{"formula": "subsurface N interstitial in NiAl(110) (Al/Ni termination)", "case": "N coverage 5.7 atoms/nm² (4 per cell), most weakly bound atom at its most stable site 2.15–4.3 Å below the surface, the rest staying adsorbed", "xc": "r2SCAN+rVV10 on rescaled rev-vdW-DF2 geometries", "remark": "the same calculation in rev-vdW-DF2 missed its lab check on pure metals", "energy referenced to nitrogen adsorbed on the surface [eV]": 0.45}
{"formula": "the reaction Si2Cl6* → SiCl2SiCl3* + Cl* on Si-terminated NiSi2(111) precovered with 5.2 CH2CHCH2 per nm²", "case": "1.15 nm² cell", "xc": "r2SCAN+rVV10//rev-vdW-DF2", "remark": "the same calculation in rev-vdW-DF2 missed its lab check on clean surfaces' barriers; the layer has a lower arrangement that the search missed; the surface itself rearranges; the search may have missed a lower arrangement of the layer; the barrier may be too low, as DFT didn't follow the whole path", "TS energy vs. gas-phase reactant [eV]": 1.78}
{"formula": "α-alumina", "sg": "R-3c", "case": "complex formed by a substitutional hafnium impurity at the aluminum site and a substitutional magnesium impurity at the aluminum site, charge -1, spin 1/2, about C3 symmetry, nucleus: Al with 6 O at 1.86 to 1.99 Å, 3.73 Å from the atom with the most spin", "xc": "hybrid DFT (HSE06)", "remark": "the isotropic part lacks core polarization", "a_iso(²⁷Al) [MHz]": 1.32, "²⁷Al anisotropic hyperfine constant b (A∥ = a + 2b) [MHz]": 1.16}
{"formula": "BCl2 on Rh(100)", "xc": "rev-vdW-DF2", "remark": "this method missed its lab check; some starts fell apart, so it may be short-lived", "E_form (ref. HCl(g), BH3(g), H2(g)) [eV]": -3.49}